First-principles data

Q: What does r2SCAN+U give for orthorhombic Cs2MnO4 (Pnma)?
A: The electron effective mass along [100] is 4.4 m0, the effective electron mass in the b direction is 5.7 m0 and the c-axis electron effective mass is 15 m0.

Task: estimate the r2SCAN + spin-orbit coupling result for TiCo4Zn (F-43m).
Answer: orbital moment μ_L of Ti for spins parallel to the a axis -0.023 μ_B and orbital moment μ_L of Co for spins parallel to the a axis 0.071 μ_B

Task: estimate the r²SCAN result for Sc3PdZn8 (R3m).
Answer: imaginary part of the dielectric constant due to interband transitions at 3 eV 12 and imaginary part of the dielectric constant due to interband transitions at 5 eV 13

Q: What does r²SCAN give for trigonal Rb3CaZn2F9 (P-3m1)?
A: The ratio of bulk modulus to shear modulus is 2.03, the speed of sound (longitudinal) is 5.19 km s⁻¹, the shear sound velocity is 2.83 km s⁻¹, the average sound velocity is 3.15 km s⁻¹, the Debye temperature is 381 K and the κ_ph,min is 0.99 W/(m K).

Task: estimate the r²SCAN result for the 121Sb Mössbauer resonance in tetragonal CaNi4SbAs2 (P4/mmm).
Answer: chemical isomer shift of antimony with respect to InSb 2.42 mm/s, Sb Mössbauer quadrupole coupling constant e²qQ -2.96 mm/s, principal component of the electric field gradient at the antimony site 6.76 ×10²¹ V/m² and asymmetry parameter η of the Sb EFG tensor 0.00

Q: What does r²SCAN give for rhombohedral LaY2Ir9 (R-3m)?
A: The worst-axis resistivity scaling figure of merit ρ_0 × λ is 14.8 ×10⁻¹⁶ Ω m².

Q: What does r2SCAN+rVV10 give for monoclinic Na2PaSnTe4 (P2/m)?
A: The principal component of the electric field gradient at the tin site is 2.63 ×10²¹ V/m² and the asymmetry parameter η of the Sn EFG tensor is 0.04.

Task: estimate the r²SCAN result for orthorhombic Y2Co5Ga4 (Fmmm).
Answer: n(Y 4d) per atom summed over filled states 2.0, normalized first moment of the occupied Y 4d projected density of states about E_F -2.51 eV, n(Co 3d) per atom summed over filled states 7.8, normalized first moment of the occupied Co 3d projected density of states about E_F -2.09 eV, n(Ga 4s) per atom summed over filled states 1.2 and normalized first moment of the occupied Ga 4s projected density of states about E_F -7.01 eV